Computed values

formula	space group	functional	remark	result
tetragonal ordered Cd0.75Zn0.25Te	P-4m2, tetragonal	LAK	doubtful: it includes the strain energy of another functional's geometry	formation energy -0.59 eV per atom
Si3GeC6	Cm	DFT-HSE06	-	volume 10.0 Å³ per atom
trigonal TlGa3Al2As6	P3m1, trigonal	DFT-PBEsol	-	lowest optical phonon at the zone centre (negative if imaginary) 26.81 cm⁻¹
tetragonal Hf2NbGe	P4/mmm, tetragonal	DFT-HSE06	-	density of states within about 0.2 eV of the Fermi level 0.526 states/eV per atom; mean Fermi velocity 4.334 10⁵ m/s